Simulation summary

* MoSi2 in I4/mmm, cleavage through a sheet of Ti on Mo sites in the (001) plane, C11b structure, 2.44 Ti per nm² or 1 per 4 primitive cells of the plane, neutral cell, cut between atomic planes 1.33 Å apart, with Si outermost on both sides: r²SCAN+rVV10 on r²SCAN geometries (remark: not checked against measurements) change in the rigid work of separation per Ti atom (from the pure crystal's) -0.52 eV, peak traction (in rigid separation, estimated at r2SCAN's peak opening) 34.7 GPa, relative change in the peak traction (from the pure crystal's, estimated at r2SCAN's peak opening) -4.4 %